Calculated properties

Crystal & Symmetry & Case & Theory & Result \\
\hline
alpha-Sn & Fd-3m & Hf substituting for Sn, 1 in 32 & HSE06 & DOS within ~0.4 eV of E_F 0.042 states/eV per atom \\
tetragonal Pd6NiCu & P4/mmm & Ni_Cu^{0}, 32-atom cell & PBEsol & DOS within ~0.4 eV of E_F 1.448 states/eV per atom; spin polarization near E_F -28.76 %; largest on-site spin moment 0.779 Bohr magnetons \\
tetragonal Ni2Cu & I4_1/amd & - & r2SCAN & DOS within ~0.4 eV of E_F 0.977 states/eV per atom; spin polarization near E_F -65.92 %; largest on-site spin moment 0.659 Bohr magnetons \\
Sr2Pt3PdAl4 & P-4m2 & neutral Sr vacancy, 30-atom cell & PBEsol & DOS within ~0.4 eV of E_F 0.473 states/eV per atom \\
Hf2Ir5Pt & Pbam & - & vdW-DF-C09 & DOS within ~0.4 eV of E_F 0.603 states/eV per atom \\
hexagonal Hf4GeC2S & P-6m2 & Hf_i^{0}, 32-atom cell & HSE06 & DOS within ~0.4 eV of E_F 0.285 states/eV per atom \\
rhombohedral Pd2AuSi4 & R-3m & V_Pd^{0}, 28-atom cell & PBEsol & DOS within ~0.4 eV of E_F 0.332 states/eV per atom \\
cubic Sr2ZrAlO6 & Fm-3m & Sn_Zr, 1 in 4 & PBEsol & DOS within ~0.4 eV of E_F 0.490 states/eV per atom \\